Simulation summary

Si(100)-(2×1), with one H on each dimer atom, etch step (*Si)2(*SiH)Si• + CH3Cl(g) → (*Si)2(*SiH)SiCl + CH3(g) (the dangling bond taking Cl from CH3Cl), 1.18 nm² cell; r2SCAN+rVV10 (remark: not checked against measurements); reactant adsorption energy (negative if bound): -0.24 eV; reaction energy from separated reactants to separated products: -0.62 eV; ΔE_rxn from isolated reactants to adsorbed products (before desorption): -0.67 eV; E_des of the gaseous product: 0.06 eV
hydroxylated (010) surface of β-Ga2O3 with terminal and bridging OH densities of 5.8 and 5.8 nm⁻², respectively, reaction O-GaEt2* + H2O2 → O-GaEt(OEt)* + H2O (oxidant's insertion; following O-H* + GaEt3 → O-GaEt2* + C2H6; the grafted Ga is bonded to one O and one OH of the surface), periodic surface cell, 1.37 nm²; HSE06-D3(BJ)//r2SCAN+rVV10 (remark: not checked against measurements; a higher saddle may lie on the way; a lower path may exist; a structure isn't fully relaxed; the barrier may be largely the molecule's release from another site); energy barrier measured from the adsorbed state: 1.74 eV; energy of the transition state above the separated reactants: 0.76 eV; reverse barrier from the adsorbed products: 5.56 eV
a-Y2Si2O7, one H2 molecule, lowest-energy site in one cell, centered 2.52 Å from the nearest atom of the pristine glass, shortest contact H–O 2.38 Å; rev-vdW-DF2 on r2SCAN+rVV10 geometries (remark: not checked against measurements; a learned potential made the glass); solution energy E_sol (gas-phase reference, negative = bound): -0.03 eV
wurtzite zinc(II) oxide (space group P63mc), O vacancy paired with a substitutional S impurity at the O site, charge 0, Cs symmetry, local vibrational mode: the 3rd highest of 3, in a phonon gap; HSE06 at r2SCAN's lattice (remark: its lab check passed, but had no case like this); harmonic frequency ω: 348 cm-1
gas-phase dissociation Mn(iPr-amd)2 → Mn(iPr-amd) + iPr-amd, iPr-amd: N,N'-diisopropylacetamidinato; PBE0-D3(BJ)//ωB97X-D3(BJ) (remark: not checked against measurements); bond dissociation energy at 0 K: 3.99 eV
bixbyite indium sesquioxide (space group Ia-3), substitutional Re impurity at the In site, In site, CN = 6 (O), d_avg = 2.19 Å, M = 1 μB (q = +3), 2 μB (q = +2); r2SCAN + one-dimensional multiphonon theory with HSE06 coupling (remark: from an extrapolated curve; such values missed their lab check badly, and real capture can be far faster); direct MPE electron capture cross section at 300 K (initial charge +3): 2.4e-14 cm²
cubic GaAl3P4 (space group P-43m), substitutional Ag impurity at the Ga site, alloy with ordered site occupancies; DD-RSH-CAM; highest stable defect charge state: 1 e; minimum stable charge state: -2 e
zinc-blende gallium(III) phosphide (space group F-43m), substitutional Re impurity at the Ga site, chemical potentials referenced to the elemental phases; rev-vdW-DF2 with HSE06 band edges (remark: not checked against measurements); E_form (E_F at midgap): 2.41 eV; equilibrium charge state for a mid-gap Fermi level: 0.00 e
reaction Ni(Me-amd)2* → Ni(CH3NC(CH3)NCH2)(Me-amd)* + H* on Ni/Si-terminated NiSi(111) precovered with 1.3 Me-amd per nm², 1.54 nm² cell, Me-amd: N,N'-dimethylacetamidinate; harmonic transition-state theory on RPBE//rev-vdW-DF2 (remark: may be too fast, as any rise to the separated fragments isn't counted); 200 °C forward rate constant, log10(k/s⁻¹): 4.4; 300 °C forward rate constant, log10(k/s⁻¹): 5.9; 400 °C forward rate constant, log10(k/s⁻¹): 7.0; log10 of the probability of reaction per impinging gas molecule at 300 °C, provided the layer does not block it: -8.1
cubic hafnium monocarbide (space group Fm-3m), Li diffusion by exchange with a vacancy, on the Hf sublattice, in a pair with one Hf vacancy; RPBE on r2SCAN geometries (remark: the same calculation in r2SCAN missed its lab check); activation energy of diffusion at a fixed vacancy concentration: 2.27 eV
a perfect crystal of fcc Cu, pulled normal to (771) at 0 K with the lateral lattice held and no shear, in its smallest cell, which allows no slip, tension positive; r²SCAN; stress along the loading direction at 18% strain: 20.2 GPa; stress along the loading direction at 21% strain: 21.1 GPa; stress along the loading direction at 24% strain: 21.7 GPa; stress along the loading direction at 27% strain: 21.9 GPa; stress along the loading direction at 30% strain: 21.9 GPa; stress along the loading direction at 30.75% strain: 21.9 GPa
amorphous In-Zn mixed oxide with a molar In-to-Zn ratio of 1:2, Zn atom (neighbours O at 1.97, 2.00 and 2.04 Å; H at 1.67 Å; nearest metal Zn at 2.79 Å; 1.67 Å from the defect) at an O vacancy holding one H (charge +1; as H on metal; the missing O was bonded to 4 Zn; nearest metals Zn at 1.9 Å, Zn at 1.9 Å, Zn at 2.4 Å, Zn at 3.1 Å and Zn at 3.2 Å); HSE06 on r2SCAN geometries (remark: such values missed their lab check; a learned potential made the glass); ⁶⁷Zn quadrupolar coupling constant C_Q: 15.3 MHz; electric field gradient asymmetry parameter: 0.40
alpha-quartz SiO2 (space group P3221), C on O's site next to interstitial K, charge +1, spin 1, about C1 symmetry, nucleus: C with 2 Si at 1.82 Å and 1 K at 2.75 Å, part of the defect and with the most spin; r2SCAN on HSE06 geometries; site spin magnetisation (Voronoi-cell integration): 1.683 electrons
rutile SnO2 (space group P42/mnm), Pd on Sn's site, charge +1, spin 1/2, about C2v symmetry, nucleus: O with 1 Pd at 1.95 Å and 2 Sn at 2.10 Å, 3.9 Å from the atom with the most spin; r2SCAN on HSE06 geometries; site spin magnetisation (Voronoi-cell integration): 0.133 electrons
indium gallium zinc oxide, knocked-on oxygen atom, layered, ordered Ga/Zn sites, lattice constants b < a < c, 2 Ga + 2 Zn neighbours, 182 atoms, T = 0 K, PKA direction [0.73 1 0.09], 38° from the nearest bond direction, impact parameter 0.5 Å on the O atom 3.2 Å along the path, single run with E_PKA = 15.7 eV; r2SCAN molecular dynamics (remark: may be off, as a trajectory didn't conserve energy well); kinetic energy of the primary knock-on atom at 313.27 fs: 0.01 eV; kinetic energy of the primary knock-on atom at 470.76 fs: 0.14 eV
amorphous mixed oxide of indium, gallium and zinc in the atomic proportions 1:4:1, Ga atom (bonded to 5 O; to 6 O without the defect; 2.43 Å from the defect) at an O vacancy (charge +2; the missing O was bonded to 3 Ga; nearest metals Ga at 2.4 Å, Ga at 2.7 Å, Ga at 2.9 Å, Ga at 3.3 Å and Ga at 3.5 Å); r²SCAN (remark: such values missed their lab check; a learned potential made the glass); ⁷¹Ga quadrupole coupling constant (C_Q): 18.8 MHz; electric field gradient asymmetry parameter: 0.36